the zirconium titanium carbide ZrTiC (No. 12) was studied in r2SCAN meta-GGA, where its D_calc equals 5.49 g/cm³, its ΔE vs. competing phases equals 49 meV atom⁻¹, its cohesive energy per atom equals 6.70 eV atom⁻¹ and its electronic density of states at the Fermi level N(EF) equals 0.64 per eV per atom.
Within r2SCAN meta-GGA, Zr5CuBi3 (P63/mcm) is found to have a D_calc of 9.66 g/cm³, a ΔE vs. competing phases of -67 meV atom⁻¹, a cohesive energy per atom of 4.83 eV atom⁻¹ and an electronic density of states at the Fermi level N(EF) of 0.50 per eV per atom.
Within r2SCAN meta-GGA, the titanium nickel silicide Ti₄Ni₄Si₇ (No. 139) is found to have a D_calc of 5.39 g/cm³, a ΔE vs. competing phases of -12 meV atom⁻¹, a cohesive energy per atom of 5.39 eV atom⁻¹ and an electronic density of states at the Fermi level N(EF) of 0.51 per eV per atom.
Within r2SCAN meta-GGA, Zn₂GeS₄ (No. 82) is found to have a D_calc of 3.81 g/cm³, a ΔE vs. competing phases of 19 meV atom⁻¹ and a cohesive energy per atom of 3.38 eV atom⁻¹.
the platinum indium silicide Pt₇InSi₂ (No. 139) was studied in r2SCAN meta-GGA, where its D_calc equals 16.21 g/cm³, its ΔE vs. competing phases equals -10 meV atom⁻¹, its cohesive energy per atom equals 5.81 eV atom⁻¹ and its electronic density of states at the Fermi level N(EF) equals 0.28 per eV per atom.
Within r2SCANh, the titanium rhodium antimonide TiRhSb (No. 129) is found to have a D_calc of 8.63 g/cm³ and a ΔE vs. competing phases of 298 meV atom⁻¹.
the vanadium selenide V₃Se₄ (No. 12) (treated as non-magnetic) was studied in r2SCAN meta-GGA, where its D_calc equals 6.36 g/cm³, its cohesive energy per atom equals 4.24 eV atom⁻¹ and its electronic density of states at the Fermi level N(EF) equals 0.661 per eV per atom.
TiSnO4 (Cmmm) was studied in r2SCAN meta-GGA, where its D_calc equals 5.67 g/cm³, its ΔE vs. competing phases equals 25 meV atom⁻¹ and its cohesive energy per atom equals 5.79 eV atom⁻¹.